With r²SCAN with HSE06 band edges, we obtain for ZrO₂ covered by crystalline Ir₃Pd (remark: a learned potential made the glass; doubtful) a hole Schottky barrier of 3.084 eV.

Calculations on SiO₂ covered by LaZr with r²SCAN with HSE06 band edges (remark: a learned potential made the glass; doubtful) yield a hole Schottky barrier of 6.038 eV.

Calculations on a Ga₂Zr₂O₇/4H-SiC gate stack with r²SCAN with hybrid band edges (remark: a learned potential made the glass) yield a valence-band edge of the semiconductor above that of the insulator of 2.279 eV.

Calculations on ZrO₂ covered by AgGa with r²SCAN with HSE06 band edges (remark: a learned potential made the glass; doubtful) yield a hole Schottky barrier of 3.936 eV.

With r²SCAN with HSE06 band edges, we obtain for crystalline Pd3Mo on amorphous Al2O3 with 2 O/nm² between them (remark: a learned potential made the glass; doubtful) a hole Schottky barrier of 3.587 eV.

Calculations on ZrO₂ covered by crystalline MoPt, with 2 interfacial O atoms per nm² with r²SCAN with HSE06 band edges (remark: a learned potential made the glass; doubtful) yield a hole Schottky barrier of 3.202 eV.

Calculations on ZrO₂ covered by crystalline CrPd, with 4.5 interfacial O atoms per nm² with r²SCAN with HSE06 band edges (remark: a learned potential made the glass; doubtful) yield a hole Schottky barrier of 3.135 eV.

Calculations on a Ta₂Ni(101) contact to CsPbF₃(100) with r²SCAN+rVV10 with HSE06 band edges (remark: this method failed a lab check: a barrier's change between two metals on one substrate) yield a hole Schottky barrier of 0.67 eV.

Calculations on crystalline NbTaC2 on amorphous Al2O3 with 2 O/nm² between them with r²SCAN with HSE06 band edges (remark: a learned potential made the glass; doubtful) yield a hole Schottky barrier of 3.299 eV.

Calculations on Nb3Lu on amorphous Al2O3 with r²SCAN with HSE06 band edges (remark: a learned potential made the glass; doubtful) yield a hole Schottky barrier of 4.891 eV.

Calculations on a Ta₀.₇La₀.₃O₁.₆N₀.₄/GaN gate stack with r²SCAN with hybrid band edges (remark: a learned potential made the glass) yield a valence-band edge of the semiconductor above that of the insulator of 0.12 eV.

With r²SCAN with HSE06 band edges, we obtain for HfO₂ covered by largely disordered BeTa, with 4.5 interfacial O atoms per nm² (remark: a learned potential made the glass; doubtful) a hole Schottky barrier of 4.211 eV.